formula	symmetry	system	functional	remark	result
Nb14VSn	P4/mmm	Ta substituting for Nb (site 3 of 5), 1 in 28	HSE06	-	density of states within about 0.4 eV of the Fermi level 0.912 states/eV per atom
Cu₃K₃As₂	R3̄m, #166	neutral copper on the arsenic site, periodic cell with 32 atoms	HLE17	doubtful	calculated widest gap near the Fermi level 0.709 eV
Zn₄Pt₂Sr	P4₂/mnm, #136	-	optB88-vdW	doubtful: it includes the strain energy of another functional's geometry	formation energy -0.6 eV per atom
MoTiC (112̄0) surface	R3m, #160	film 4.5 angstroms in thickness	PBEsol	-	density of states within about 0.2 eV of the Fermi level 1.173 states/eV per atom